r2SCAN's bands fitted to HSE06's (with spin-orbit coupling) gives monoclinic As$_2$Te$_3$ (temperature: 600, bands: hse06, doping: 19) a band gap (+) or band overlap (−) of the band structure used, in HSE06 with SOC of 0.58 eV.
r2SCAN's bands fitted to HSE06's (with spin-orbit coupling) predicts that hexagonal WNa$_6$P$_4$ in P6$_3$mc, no. 186 (temperature: 600, bands: hse06, doping: 19) has a band gap (+) or band overlap (−) of the band structure used, in HSE06 with SOC of 1.80 eV.
r2SCAN's bands fitted to HSE06's (with spin-orbit coupling) predicts that tetragonal ordered Hg$_{0.2}$Cd$_{0.8}$S in I-4, no. 82 (temperature: 600, bands: hse06, doping: 21) has a band gap (+) or band overlap (−) of the band structure used, in HSE06 with SOC of 1.72 eV.
r2SCAN's bands fitted to HSE06's (with spin-orbit coupling) predicts that orthorhombic Rb$_2$Te$_3$ in Pnma, no. 62 (temperature: 600, bands: hse06, doping: 19) has a band gap (+) or band overlap (−) of the band structure used, in HSE06 with SOC of 1.37 eV.
r2SCAN's bands fitted to HSE06's (with spin-orbit coupling) predicts that hexagonal HgAs$_2$ in P6$_3$/mmc, no. 194 has a band gap (+) or band overlap (−) of the band structure used, in HSE06 with SOC of -0.30 eV.
r2SCAN's bands fitted to HSE06's (with spin-orbit coupling) predicts that triclinic VZn$_2$BiO$_6$ in P-1, no. 2 (temperature: 900, bands: hse06, doping: 19) has a band gap (+) or band overlap (−) of the band structure used, in HSE06 with SOC of 3.98 eV.
r2SCAN's bands fitted to HSE06's (with spin-orbit coupling) gives hexagonal InTe in P6$_3$/mmc, no. 194 (temperature: 600, bands: hse06, doping: 19) a band gap (+) or band overlap (−) of the band structure used, in HSE06 with SOC of 0.70 eV.
r2SCAN's bands fitted to HSE06's (with spin-orbit coupling) predicts that PbSb2Te4 in R-3m (temperature: 600, bands: hse06, doping: 20) has a band gap (+) or band overlap (−) of the band structure used, in HSE06 with SOC of 0.12 eV.
r2SCAN's bands fitted to HSE06's (with spin-orbit coupling) gives monoclinic Ti$_4$Cs$_2$O$_9$ in C2/m, no. 12 a band gap (+) or band overlap (−) of the band structure used, in HSE06 with SOC of 4.75 eV.
r2SCAN's bands fitted to HSE06's (with spin-orbit coupling) gives tetragonal SnAl$_2$Te in I-42d, no. 122 (temperature: 600, bands: hse06, doping: 19) a band gap (+) or band overlap (−) of the band structure used, in HSE06 with SOC of 1.40 eV.